Simulation summary

Q: What does HSE06 give for AlMgCu6 (space group P-6m2)?
A: The theoretical band gap is 0.00 eV.

Q: What does vdW-DF3-opt2 give for AlGeTe3 (space group P-31m)?
A: The lowest zone-center optical phonon frequency (negative if imaginary) is 54.74 cm⁻¹.

Task: estimate the r²SCAN result for Ni3Mo (space group R-3m).
Answer: crystallographic density D_x 9.400 g cm⁻³, average nearest-neighbour interatomic distance 2.503 Å, unit-cell parameter a 2.587 Å, unit-cell edge length c 24.87 Å and avg. NN distance at the Ni site (12 neighbors) 2.558 Å

Task: estimate the r2SCAN+D3(BJ) result for SiTeS4 (space group P2/m).
Answer: theoretical band gap 0.54 eV

Task: estimate the r²SCAN result for FeNiCo (space group Imm2).
Answer: lowest zone-center optical phonon frequency (negative if imaginary) 112.6 cm⁻¹

Q: What does PET-OMAD-S (machine-learned potential) give for alpha-CdSO4 (space group Pmn21) (at 2 GPa) (remark: without LO-TO splitting)?
A: The highest-frequency Γ mode without LO–TO splitting is 1118 cm⁻¹.

Task: estimate the PBEsol result for ZnHgCd2Se4 (space group Cm).
Answer: formation energy from the elements -0.49 eV per atom

Task: estimate the rSCAN result for ZnLiCsO2 (space group I-4m2).
Answer: formation energy from the elements -1.70 eV per atom